DFT results

compound & symmetry & case & functional & remark & result & experiment \\
\hline
HfZrSSe3 & Cm & - & HISS & - & calculated bandgap energy 1.53 eV & - \\
hexagonal TiCo3 & P63/mmc, No. 194 & (0001) facet, thickness t = 18.5 Å & MEAM (force field) & - & surface energy γ 2.43 J/m2 & - \\
Sc4AsSb3 & Cmmm & Se substituting for Sb (site 2 of 2), 1 in 12 & r²SCAN & - & DOS within ~0.4 eV of EF 0.190 states/eV per atom & - \\
orthorhombic La2Ru2Al & Immm, No. 71 & (100) facet, thickness t = 6.0 Å & HSE & doubtful: it includes the strain energy of another functional's geometry & surface energy γ 1.16 J/m2 & - \\
orthorhombic BaHOBr & Pnma, No. 62 & (010) facet, thickness t = 6.5 Å & r²SCAN & - & electron affinity 1.23 eV & - \\
trigonal TiPt2S2Se4 & P-3m1, No. 164 & neutral platinum antisite on the titanium site, 36-atom supercell & BEEF-vdW & doubtful: it relaxed to a cell whose proportions differ from the given one's by over 8% & DOS within ~0.4 eV of EF 0.369 states/eV per atom & - \\
orthorhombic SrCaMgPAs & Cmc21, No. 36 & nitrogen-for-phosphorus substitution, 1 in every 6 substituted & HSE & - & calculated widest band gap in the vicinity of the Fermi level 1.886 eV; calculated E_gap (HOMO-LUMO) 1.886 eV & - \\
HfSn3S5Se3 & Pm & - & r²SCAN+D3(BJ) & - & a-axis lattice constant 8.820 Å; unit-cell edge length b 3.713 Å; unit cell dimension c 8.918 Å & - \\
413 MAX phase Ti4AlN3 & - & - & LC-ωPBE & doubtful & calculated widest band gap in the vicinity of the Fermi level 2.028 eV; calculated E_gap (HOMO-LUMO) 2.028 eV & band gap = 0 eV (a metal, no gap) \\
trigonal Sr2CaO3 & P-3m1, No. 164 & (10-10) facet, thickness t = 6.1 Å & HSE & - & E_vac − E_VBM 4.08 eV & - \\
Co2Pt2NiRh2 & Pm & - & GGA-PBEsol & - & atomic volume 12.9 Å3/atom & - \\
tetragonal B3N2P & I-4m2, No. 119 & (100) facet, thickness t = 6.9 Å & HSE & - & E_vac − E_VBM 5.05 eV & - \\
tetragonal LaMnRuP2 & I-4m2, No. 119 & neutral missing lanthanum atom, 25-site supercell, all Δμ = 0 relative to the elemental phases & r²SCAN & - & defect formation energy 4.09 eV & - \\
trigonal InAl3P2Sb2 & P3m1, No. 156 & - & GGA-PBEsol & - & C33 129.1 GPa; C44 25.33 GPa; Poisson's ratio (Hill) 0.283; empirically estimated Vickers hardness 4.774 GPa; longitudinal wave speed cL in a polycrystal 5.096 km s⁻¹; polycrystalline transverse sound velocity 2.803 km s⁻¹ & - \\
orthorhombic FrPbBi & Imm2, No. 44 & (010) facet, thickness t = 10.8 Å & r²SCAN & - & electron affinity 2.86 eV & - \\
cubic Ti6Ir7Al16 & Fm-3m, No. 225 & indium-for-iridium substitution (site 2 of 2), 1 in every 7 substituted & HISS & - & DOS within ~0.4 eV of EF 0.185 states/eV per atom & - \\